Within PBEsol on rescaled r²SCAN geometries, a freestanding (100) thin film (t = 1.73 nm) of tetragonal niobium arsenide [I4_1md] (thickness of 10 atomic planes) (remark: functionals differ widely on its moments) is found to have a DOS at E_F of 0.393 states/(eV atom).
A freestanding (001) thin film (t = 1.11 nm) of tetragonal Al3Hf [I4/mmm] (D0₂₂ structure, 5 atomic layers, Al-terminated on both faces) was studied in RPBE on rescaled r²SCAN geometries, where its DOS at E_F equals 0.385 states/(eV atom).
amorphous Ta54Al36N10 (melt-quenched) was studied in LDA on PBEsol geometries (remark: a learned potential made the glass), where its density of states at the Fermi energy N(E_F) equals 0.53 states/(eV atom).
a-Co2Si (melt-quench structure, spins initialised parallel) was studied in GGA-PBEsol (remark: a learned potential made the glass), where its density of states at the Fermi energy N(E_F) equals 0.97 states/(eV atom) and its energy above the Pnma crystal equals 0.184 eV/atom.
Randomly distributed Mg_Cu substitutional defects in cubic copper [Fm-3m] (N_defects/N_sites = 25.0/100) was studied in r²SCAN on PBEsol geometries (remark: the lattice partly rebuilt itself on relaxing; a cell changed shape, which a film might not allow), where its DOS at E_F equals 0.30 states/(eV atom).
Within RPBE on rescaled r²SCAN geometries, a freestanding (110) thin film (t = 1.17 nm) of cubic niobium metal [Im-3m] (slab of 5 atomic layers, ordered H adlayer (6.4 atoms/nm²) on the top surface) is found to have a N(E_F) per atom of the conductor of 1.28 states/(eV atom).
A free-standing 0.68 nm thick (111) film of Pt [Fm-3m] (3 atomic layers, with 7.5 F atoms/nm² adsorbed in an ordered layer on the top face) was studied in r²SCAN on rescaled PBEsol geometries, where its N(E_F) per atom of the conductor equals 1.57 states/(eV atom).
Within LDA on PBEsol geometries, randomly distributed I_W substitutional defects in cubic tungsten [Im-3m] (N_defects/N_sites = 3.0/100) is found to have a DOS at E_F of 0.47 states/(eV atom).
A free-standing [111] nanowire (d = 0.56 nm) of cubic osmium monosilicide [Pm-3m] (wire stoichiometry Os5Si5, 10 atoms in the 1D unit cell) was studied in PBEsol on rescaled r²SCAN geometries (remark: partly reconstructed from the ideal cut; its moments gain little, and may vanish with more k-points), where its DOS at E_F equals 1.25 states/(eV atom).
Antisite disorder in ZrAl [Cmcm] (long-range order parameter 0.00, where 1 is ordered and 0 random) was studied in r²SCAN on PBEsol geometries (remark: the lattice partly rebuilt itself on relaxing; a cell changed shape, which a film might not allow), where its DOS at E_F equals 0.67 states/(eV atom) and its E − E_perfect per atom equals 0.223 eV atom⁻¹.
a-Ru36W54N10 (generated by melt quenching) was studied in LDA on PBEsol geometries (remark: a learned potential made the glass), where its density of states at the Fermi energy N(E_F) equals 0.73 states/(eV atom).
Within GGA-PBEsol, randomly distributed Hf_Al substitutional defects in tetragonal copper dialuminide [I4/mcm] (concentration 4% on the aluminum sublattice, 2.9 per 100 sites overall) (remark: many defects may have changed form on relaxing) is found to have a DOS at E_F of 0.34 states/(eV atom).